Formula, System, Theory, Remark, Result
pristine tungsten (100) surface, "one impact of a neutral 15 eV He atom, incident along the normal, on a line that passes 1.87 Å from W at the top and 1.94 Å from W at the top, slab at 0 K, depths below the host's highest atom, negative above it", r²SCAN molecular dynamics, "one trajectory, not a mean", depth of the impinging particle after 0.5 fs of simulation time -2.97 angstrom; depth of the impinging particle after 2.9 fs of simulation time -2.32 angstrom; depth of the impinging particle after 5.4 fs of simulation time -1.67 angstrom; depth of the impinging particle after 7.9 fs of simulation time -1.02 angstrom; depth of the impinging particle after 10.6 fs of simulation time -0.38 angstrom; depth of the impinging particle after 13.6 fs of simulation time 0.25 angstrom
pristine platinum (111) surface, "one impact of a neutral 6.8 eV Xe atom, incident at 30° from the normal, on a line that passes 0.85 Å from Pt at the top and 1.93 Å from Pt at the top, slab at 0 K, depths below the host's highest atom, negative above it", r²SCAN molecular dynamics, "one trajectory, not a mean", depth of the impinging particle after 1.3 fs of simulation time -4.41 angstrom; depth of the impinging particle after 24 fs of simulation time -3.78 angstrom; depth of the impinging particle after 44.4 fs of simulation time -3.21 angstrom; depth of the impinging particle after 64.9 fs of simulation time -2.65 angstrom; depth of the impinging particle after 86.4 fs of simulation time -2.10 angstrom; depth of the impinging particle after 118.6 fs of simulation time -1.64 angstrom
initially adsorbate-free p(2×2) asymmetric-dimer Si(100) slab with Cl added at an areal density of 10.2 nm⁻², "one impact of a neutral 25 eV Ar atom, incident along the normal, aimed at a point 0.1 Å from the highest atom, which is Cl, on a line that passes 0.10 Å from Cl 1.0 Å above the top and 1.68 Å from Si at the top, slab at 0 K, depths below the host's highest atom, negative above it", r²SCAN molecular dynamics, "one trajectory, not a mean", depth of the impinging particle after 86.1 fs of simulation time -2.11 angstrom; depth of the impinging particle after 127 fs of simulation time -2.15 angstrom; depth of the impinging particle after 211 fs of simulation time -2.27 angstrom; depth of the impinging particle after 295 fs of simulation time -2.39 angstrom; depth of the impinging particle after 337 fs of simulation time -2.47 angstrom; depth of the impinging particle after 421 fs of simulation time -2.76 angstrom